When MoCdN2 (space group #186) (on the lattice of ZnMoN2) is calculated with r2SCAN, the reflectance at 589 nm is 40.57 %, the refractive index at 589 nm is 4.024, the extinction coefficient at 589 nm is 1.359, the refractive index at 193 nm is 2.602 and the extinction coefficient at 193 nm is 1.972. When Pd2SmCaAs2 (space group #164) is calculated with PBEsol, the volume is 20.8 Å³ per atom. We ran TM on LaSiO (space group R-3m) and found that its formation energy is -2.19 eV per atom. We ran PBEsol on RuHfK2O6 (space group #225) (remark: doubtful) and found that its longitudinal speed of sound in a polycrystal is 7.285 km/s, its transverse speed of sound in a polycrystal is 4.213 km/s and its elastic Debye temperature is 600.3 K. We ran PBEsol on Ag2O (silver(I) oxide) (space group #166) (+3.6% biaxial strain in the (0001) plane) and found that its density of states within about 0.2 eV of the Fermi level is 0.643 states/eV per atom, its energy relative to the unstrained cell is 8.515 meV/atom and its mean in-plane stress, positive in tension is 2.757 GPa. We ran r2SCAN on rocksalt gallium telluride (space group #225) (+1% uniaxial strain along [110]) and found that its density is 6.489 g/cm³, its mean distance to the nearest neighbour is 2.920 Å, its shortest distance from Ga to its first shell of neighbours is 2.920 Å, its longest distance from Ga to its first shell of neighbours is 2.940 Å and its mean transverse strain is -0.325 %. When unstrained GaTe (monoclinic, C2/m) is measured, the density is 5.44 g/cm³. We ran HSEsol on MgNi5Sn (space group P4/mmm) and found that its volume is 12.9 Å³ per atom. We ran r2SCAN on Al2Ni5Mg (space group #139) (on the lattice of MgPt5Al2) and found that its theoretical band gap is 0.00 eV. We ran r2SCAN+rVV10 on MnLiNa2H6 (space group #164) and found that its largest spin moment on one atom is 1.647 μB. When Pb3FeMn2 (space group #65) is calculated with LDA, the volume is 18.4 Å³ per atom. We ran r2SCAN on In4LiY5 (space group #123) (at 1 GPa) and found that its change in volume is -1.784 %. When scheelite LuNbO4 (space group I41/a) is calculated with BEEF-vdW, the hole mass (harmonic mean over directions) is 2.236 m_e. When Rb2SiF6 (rubidium fluorosilicate) (space group #225) is calculated with GW (G₀W₀@PBE), the theoretical smallest direct gap is 11.45 eV. We ran HSE06 on Lu2SnO (space group P4/nmm) and found that its theoretical band gap is 0.00 eV. We ran rVV10 on SiF4 (silicon tetrafluoride) (space group #15) and found that its theoretical band gap is 7.46 eV. We ran PET-OMat-S (machine-learned potential) on WUB4 (space group #65) (+1% biaxial strain in the (001) plane) and found that its energy relative to the unstrained cell is 2.633 meV/atom and its mean in-plane stress, positive in tension is 3.812 GPa. When PtNiCo2Hf4 (space group #25) is calculated with PET-OMat-S (machine-learned potential), the bulk modulus is 160 GPa. We ran MACE-MPA-0 (machine-learned potential) on TiY3Ca2O8 (space group #8) and found that its bulk modulus is 123 GPa. We ran HSE06 on Ag10TiHf (space group #139) and found that its volume is 18.0 Å³ per atom. We ran PBEsol on MoTiSi6C8 (space group #160) (at 5 GPa) and found that its volume is 10.7 Å³ per atom. We ran LAK on TiCu3Al (space group Cmcm) and found that its density of states within about 0.2 eV of the Fermi level is 0.408 states/eV per atom. When CoIr7 (space group #225) is calculated with HLE17, the density of states within about 0.2 eV of the Fermi level is 0.940 states/eV per atom, the spin polarisation near the Fermi level is -3.50 % and the largest spin moment on one atom is 2.156 μB. We ran HSE06 on IrHgF6 (space group #148) and found that its volume is 15.4 Å³ per atom. When Al2LuLaO6 (space group #155) is calculated with r2SCAN (remark: doubtful), the hole mass (harmonic mean over directions) is 0.982 m_e.